Calculated properties

rev-vdW-DF2 predicts that AlHCp adsorbed on Al/Cu-terminated η2-CuAl(001) (axes b < c < a) has a work function change upon adsorption at one adsorbate per 1.23 nm² of 0.03 eV and a maximum harmonic vibrational wavenumber of the adsorbate of 3132 cm⁻¹.